compound & space group & system & theory & electron affinity [eV] \\
\hline
BaGeO3 & P212121 & (100) surface, 9.1 Å film & HSE12 & 1.06 \\